First-principles data

crystal & symmetry & system & method & isomer shift against CaSnO3 or SnO2 (Sn) [mm/s] & quadrupole splitting (Sn) [mm/s] & field gradient Vzz (Sn) [×10²¹ V/m²] & field gradient's asymmetry (Sn) \\
\hline
SnInScF6 & P3m1 & 119Sn Mössbauer spectrum & r2SCAN+rVV10 & 3.69 & 1.66 & -20.0 & 0.00 \\
SnPmCsS3 & P21/m & 119Sn Mössbauer spectrum & r2SCAN+rVV10 & 2.80 & 1.11 & -13.4 & 0.01 \\